r2SCAN gives CaBe₂N₂ [I4/mcm] a density-of-states mass of the electrons of 0.90 mₑ, an electron mass in the lightest direction of 0.34 mₑ, an electron mass in the heaviest direction of 0.74 mₑ, an electrons' distance to the next band at their edge of 2.59 eV, a density-of-states mass of the holes of 4.71 mₑ and a hole mass in the lightest direction of 1.82 mₑ.
r2SCAN+rVV10 predicts that ZrGeTe₃Se [Pmn2₁] has a density-of-states mass of the electrons of 1.29 mₑ, an electron mass in the lightest direction of 0.43 mₑ, an electron mass in the heaviest direction of 1.10 mₑ, an electrons' distance to the next band at their edge of 0.00 eV, a density-of-states mass of the holes of 1.29 mₑ and a hole mass in the lightest direction of 0.75 mₑ.
r2SCAN+D4 gives Li₃BiSeBr₄ [R3m] a density-of-states mass of the electrons of 0.71 mₑ, an electrons' least distance to the next band, among the states near their edge of 1.20 eV, an electron mass in the lightest direction of 0.28 mₑ, an electron mass in the heaviest direction of 48.36 mₑ, an electrons' distance to the next band at their edge of 1.30 eV and a density-of-states mass of the holes of 4.30 mₑ.
r2SCAN+rVV10 gives YScAu₂Sn₂ [P4̄m2] a density-of-states mass of the electrons of 1.24 mₑ, an electron mass in the lightest direction of 0.36 mₑ, an electron mass in the heaviest direction of 0.52 mₑ, an electrons' distance to the next band at their edge of 0.00 eV, a density-of-states mass of the holes of 1.23 mₑ and a hole mass in the lightest direction of 0.44 mₑ.
r2SCAN gives tetragonal germania a density-of-states mass of the electrons of 0.268 mₑ, an electron mass in the lightest direction of 0.234 mₑ, an electron mass in the heaviest direction of 0.295 mₑ, a least vertical distance from the electrons' band to the next, near its edge of 4.18 eV, a density-of-states mass of the holes of 1.367 mₑ and a hole mass in the lightest direction of 1.227 mₑ.
r2SCAN predicts that CsCa₂V₃O₁₀ [P4/mmm] has a density-of-states mass of the electrons of 0.83 mₑ, an electron mass in the lightest direction of 0.27 mₑ, an electrons' distance to the next band at their edge of 0.19 eV, a density-of-states mass of the holes of 7.01 mₑ, a hole mass in the lightest direction of 2.62 mₑ and a holes' distance to the next band at their edge of 0.00 eV.
r2SCAN predicts that Li₈HfO₆ [R3̄] has a density-of-states mass of the electrons of 7.44 mₑ, an electron mass in the lightest direction of 1.66 mₑ, an electron mass in the heaviest direction of 5.08 mₑ, an electrons' distance to the next band at their edge of 0.31 eV, a density-of-states mass of the holes of 3.69 mₑ and a hole mass in the lightest direction of 1.60 mₑ.
r2SCAN gives TlAuCl₄ (thallium tetrachloroaurate) [C2/c] a density-of-states mass of the electrons of 6.16 mₑ, an electron mass in the lightest direction in r2SCAN of 1.71 mₑ, an electron mass in the heaviest direction of 29.27 mₑ, an electrons' distance to the next band at their edge of 0.07 eV, a density-of-states mass of the holes of 4.19 mₑ and a hole mass in the lightest direction of 1.27 mₑ.
r2SCAN+rVV10 gives Cs2SnI6 [Fm-3m] a density-of-states mass of the electrons of 0.21 mₑ, an electron mass in the lightest direction of 0.23 mₑ, an electron mass in the heaviest direction of 0.23 mₑ, an electrons' distance to the next band at their edge of 4.17 eV, a density-of-states mass of the holes of 4.44 mₑ and a hole mass in the lightest direction of 1.16 mₑ.
r2SCAN+rVV10 predicts that LiBaP [P63/mmc] has a density-of-states mass of the electrons of 1.29 mₑ, an electron mass in the lightest direction of 0.40 mₑ, an electron mass in the heaviest direction of 0.61 mₑ, an electrons' distance to the next band at their edge of 0.32 eV, a density-of-states mass of the holes of 0.80 mₑ and a hole mass in the lightest direction of 0.51 mₑ.
r2SCAN+D4 predicts that LiCu₅I₆ [P3m1] has a density-of-states mass of the electrons of 0.26 mₑ, an electrons' least distance to the next band, among the states near their edge of 0.50 eV, an electron mass in the lightest direction of 0.24 mₑ, an electron mass in the heaviest direction of 0.28 mₑ, an electrons' distance to the next band at their edge of 0.81 eV and a density-of-states mass of the holes of 4.00 mₑ.
r2SCAN predicts that Al4CO4 [I-4] has a density-of-states mass of the electrons of 0.37 mₑ, an electron mass in the lightest direction of 0.37 mₑ, an electron mass in the heaviest direction of 0.38 mₑ, an electrons' distance to the next band at their edge of 2.38 eV, a density-of-states mass of the holes of 9.36 mₑ and a hole mass in the lightest direction of 3.67 mₑ.
r2SCAN+D4 predicts that rhombohedral bismuth triiodide has a density-of-states mass of the electrons of 1.82 mₑ, an electrons' least distance to the next band, among the states near their edge of 0.10 eV, an electron mass in the lightest direction of 0.69 mₑ, an electron mass in the heaviest direction of 3.21 mₑ, an electrons' distance to the next band at their edge of 0.34 eV and a density-of-states mass of the holes of 7.41 mₑ.
r2SCAN+rVV10 gives Bi2InSe4Cl [R3m] a density-of-states mass of the electrons of 0.31 mₑ, an electron mass in the lightest direction of 0.20 mₑ, an electron mass in the heaviest direction of 0.72 mₑ, an electrons' distance to the next band at their edge of 0.40 eV, a density-of-states mass of the holes of 2.79 mₑ and a hole mass in the lightest direction of 1.22 mₑ.
r2SCAN gives ilmenite CdSnO3 [R-3] a density-of-states mass of the electrons of 0.21 mₑ, an electron mass in the lightest direction of 0.21 mₑ, an electron mass in the heaviest direction of 0.22 mₑ, an electrons' distance to the next band at their edge of 4.56 eV, a density-of-states mass of the holes of 14.77 mₑ and a hole mass in the lightest direction of 2.06 mₑ.
r2SCAN gives Cs₂AgGeCl₅ [C2/m] a density-of-states mass of the electrons of 0.80 mₑ, an electron mass in the lightest direction of 0.38 mₑ, an electrons' distance to the next band at their edge of 0.76 eV, a density-of-states mass of the holes of 0.83 mₑ, a hole mass in the lightest direction of 0.27 mₑ and a holes' distance to the next band at their edge of 0.02 eV.
r2SCAN predicts that Bi₂InS₄Cl [C2/m] has a density-of-states mass of the electrons of 0.46 mₑ, an electron mass in the lightest direction in r2SCAN of 0.21 mₑ, an electron mass in the heaviest direction of 0.47 mₑ, an electrons' distance to the next band at their edge of 1.08 eV, a density-of-states mass of the holes of 3.02 mₑ and a hole mass in the lightest direction of 0.49 mₑ.
r2SCAN+rVV10 predicts that AlAsSe₃ [Cmc2₁] has a density-of-states mass of the electrons of 0.74 mₑ, an electron mass in the lightest direction of 0.19 mₑ, an electron mass in the heaviest direction of 1.01 mₑ, an electrons' distance to the next band at their edge of 0.60 eV, a density-of-states mass of the holes of 1.33 mₑ and a hole mass in the lightest direction of 0.34 mₑ.
r2SCAN+rVV10 predicts that In₂GaSbSe₃ [P3m1] has a density-of-states mass of the electrons of 0.10 mₑ, an electron mass in the lightest direction of 0.09 mₑ, an electron mass in the heaviest direction of 0.13 mₑ, an electrons' distance to the next band at their edge of 0.55 eV, a density-of-states mass of the holes of 0.77 mₑ and a hole mass in the lightest direction of 0.24 mₑ.
r2SCAN gives Zn2BeTe3 [Imm2] a density-of-states mass of the electrons of 1.533 mₑ, an electron mass in the lightest direction of 0.28 mₑ, an electron mass in the heaviest direction of 0.38 mₑ, an electrons' distance to the next band at their edge of 1.96 eV, a density-of-states mass of the holes of 0.68 mₑ and a hole mass in the lightest direction of 0.216 mₑ.
r2SCAN predicts that Si12O23 [P1] has a density-of-states mass of the electrons of 0.98 mₑ, an electron mass in the lightest direction of 0.35 mₑ, an electrons' distance to the next band at their edge of 0.71 eV, a density-of-states mass of the holes of 1.14 mₑ, a hole mass in the lightest direction of 0.38 mₑ and a holes' distance to the next band at their edge of 1.29 eV.
r2SCAN gives sulvanite-type copper niobium sulfide a density-of-states mass of the electrons of 2.73 mₑ, an electron mass in the lightest direction of 1.28 mₑ, an electron mass in the heaviest direction of 1.28 mₑ, an electrons' distance to the next band at their edge of 0.71 eV, a density-of-states mass of the holes of 2.26 mₑ and a hole mass in the lightest direction of 0.98 mₑ.
r2SCAN+rVV10 predicts that BaAg₂Se₂ [I4/mmm] has a density-of-states mass of the electrons of 0.17 mₑ, an electron mass in the lightest direction of 0.14 mₑ, an electron mass in the heaviest direction of 0.21 mₑ, an electrons' distance to the next band at their edge of 0.34 eV, a density-of-states mass of the holes of 2.69 mₑ and a hole mass in the lightest direction of 0.60 mₑ.
r2SCAN gives La₂ZnO₄ [I4/mmm] a density-of-states mass of the electrons of 0.36 mₑ, an electron mass in the lightest direction of 0.31 mₑ, an electron mass in the heaviest direction of 0.53 mₑ, an electrons' distance to the next band at their edge of 2.97 eV, a density-of-states mass of the holes of 2.26 mₑ and a hole mass in the lightest direction of 0.50 mₑ.
r2SCAN+rVV10 gives NaAgSe [P4/nmm] a density-of-states mass of the electrons of 0.12 mₑ, an electron mass in the lightest direction of 0.11 mₑ, an electron mass in the heaviest direction of 0.18 mₑ, an electrons' distance to the next band at their edge of 3.14 eV, a density-of-states mass of the holes of 1.89 mₑ and a hole mass in the lightest direction of 0.50 mₑ.
r2SCAN+rVV10 predicts that Ba3PbSe4 [Pm-3m] has a density-of-states mass of the electrons of 0.85 mₑ, an electron mass in the lightest direction of 0.22 mₑ, an electron mass in the heaviest direction of 0.22 mₑ, an electrons' distance to the next band at their edge of 0.00 eV, a density-of-states mass of the holes of 0.54 mₑ and a hole mass in the lightest direction of 0.40 mₑ.
r2SCAN predicts that CuGaCl₄ [P4̄2c] has a density-of-states mass of the electrons of 0.52 mₑ, an electron mass in the lightest direction in r2SCAN of 0.54 mₑ, an electron mass in the heaviest direction of 0.55 mₑ, an electrons' distance to the next band at their edge of 0.82 eV, a density-of-states mass of the holes of 12.82 mₑ and a hole mass in the lightest direction of 15.97 mₑ.
r2SCAN gives Na5TaO5 [C2/c] a density-of-states mass of the electrons of 0.54 mₑ, an electron mass in the lightest direction of 0.50 mₑ, an electron mass in the heaviest direction of 0.58 mₑ, an electrons' distance to the next band at their edge of 1.06 eV, a density-of-states mass of the holes of 10.53 mₑ and a hole mass in the lightest direction of 4.73 mₑ.
r2SCAN gives BaZn₂ThO₅ [P4/mmm] a density-of-states mass of the electrons of 0.34 mₑ, an electron mass in the lightest direction of 0.30 mₑ, an electron mass in the heaviest direction of 0.45 mₑ, an electrons' distance to the next band at their edge of 1.50 eV, a density-of-states mass of the holes of 2.56 mₑ and a hole mass in the lightest direction of 0.75 mₑ.
r2SCAN+rVV10 gives Cs₃Sb₂I₉ (cesium antimony iodide) [P3̄m1] a density-of-states mass of the electrons of 0.33 mₑ, an electron mass in the lightest direction of 0.27 mₑ, an electron mass in the heaviest direction of 0.32 mₑ, an electrons' distance to the next band at their edge of 0.94 eV, a density-of-states mass of the holes of 2.43 mₑ and a hole mass in the lightest direction of 0.44 mₑ.
r2SCAN+D4 predicts that MoTeSe [P3̄m1] has a density-of-states mass of the electrons of 2.17 mₑ, an electrons' least distance to the next band, among the states near their edge of 0.45 eV, an electron mass in the lightest direction of 0.64 mₑ, an electron mass in the heaviest direction of 0.72 mₑ, an electrons' distance to the next band at their edge of 0.68 eV and a density-of-states mass of the holes of 1.78 mₑ.
r2SCAN+rVV10 gives Cs₂AgBiBr₆ (cesium silver bismuth bromide) [Fm3̄m] a density-of-states mass of the electrons of 0.75 mₑ, an electron mass in the lightest direction of 0.30 mₑ, an electron mass in the heaviest direction of 0.30 mₑ, an electrons' distance to the next band at their edge of 2.31 eV, a density-of-states mass of the holes of 1.09 mₑ and a hole mass in the lightest direction of 0.41 mₑ.